DFT results

Calculations on MoTa<sub>3</sub>S<sub>8</sub> (space group No. 8) with r2SCAN+rVV10 yield a highest magnetic moment on any atom of 0.32 Bohr magnetons, a μ<sub>0M</sub> of 0.00 T, a magnitude of the spin polarization at the Fermi level of 0.00 % and an energy of the lowest non-ferromagnetic order relative to the ferromagnetic state of -33 meV per magnetic atom.
Calculations on GaZnPS (space group No. 160) with r2SCAN+rVV10 yield a density ρ of 4.16 g/cm^3, an E<sub>hull</sub> (compound itself excluded from the hull) of 22 meV atom⁻¹ and a cohesive energy (E<sub>coh</sub>) of 3.55 eV per atom.